crystal  method  remark  adatom hop rate per path along the easy diffusion direction at 25 °C [s⁻¹]  adatom hop rate per path along the easy diffusion direction at 100 °C [s⁻¹]  adatom hop rate per path along the easy diffusion direction at 250 °C [s⁻¹]  adatom hop rate per path along the easy diffusion direction at 400 °C [s⁻¹]
one adsorbed copper atom on the (100) surface of Cu  transition-state theory on PBEsol with r2SCAN+rVV10's prefactor  the same calculation in r2SCAN+rVV10 missed its lab check on barriers  84  12000  3.2e+06  7.1e+07
lone tungsten adatom on a pseudomorphic Re monolayer film on Ru(0001)  transition-state theory on PBEsol with r2SCAN+rVV10's prefactor  not checked against measurements; the added element's arrangement is assumed  2300  150000  1.7e+07  2.4e+08
one adsorbed iridium atom on the (110) surface of Ir  transition-state theory on PBEsol  the same calculation in r2SCAN+rVV10 missed its lab check on barriers  6.8e-07  0.0030  44  9000
single Ta adatom on the W(110) surface  transition-state theory on RPBE with r2SCAN+rVV10's prefactor  the same calculation in r2SCAN+rVV10 missed its lab check on barriers  1.0  280  170000  5.9e+06
Mo adatom (single) on Mo(110), top layer Mo_3W in composition  transition-state theory on RPBE with r2SCAN+rVV10's prefactor  not checked against measurements; the added element's arrangement is assumed  55  7200  1.9e+06  4.1e+07